Sr2MnHfO6 (No. 87) by r2SCAN meta-GGA -> ΔG_OH* 1.86 eV, overpotential for water oxidation to O₂ 0.63 V, ΔG(OH* → O*) 1.71 eV, absolute difference between 1.6 eV and the free energy change of the OH-to-O step 0.11 eV
Ca2Ga2Se2S3 (P-3m1) by r2SCAN+rVV10 -> volume per atom 24 Å3/atom
Zn3TeS2 (No. 9) by HSE06 hybrid DFT -> calculated smallest direct band-gap energy E_g,dir 2.50 eV, calculated electronic band gap E_g with SOC included 2.39 eV, mass density 4.74 g/cc, energy relative to competing phases 41 meV atom⁻¹
MgCd4Se5 (No. 82) by r2SCAN+rVV10 -> ionisation energy of a hydrogen-like donor 23.1 meV, effective donor Bohr radius a_D 34.5 Å, static relative permittivity ε_r screening a point charge 9.0
Ti4MoC5 (10-12) surface (No. 194) by r2SCAN meta-GGA -> γ_surf 3.1 J m-2
GeSiO4 (No. 152), B replacing Ge by the study of a defect in DD-RSH-CAM (in r2SCAN's lattice) -> depth of the defect donor level below the conduction band edge (DD-RSH-CAM functional) 6.83 eV, defect acceptor level above the VBM (DD-RSH-CAM) 4.29 eV, DD-RSH-CAM depth of the defect's deepest level from the nearer band edge 4.29 eV
Cs2MnCl6 (111) surface (No. 225) by the study of adsorption in HSE06 (starting from r2SCAN's structures) -> HSE06 adsorption energy of CO -0.07 eV
ZnZr6N4 (No. 63) by revTPSS -> net magnetic moment μ 0.0 μB/atom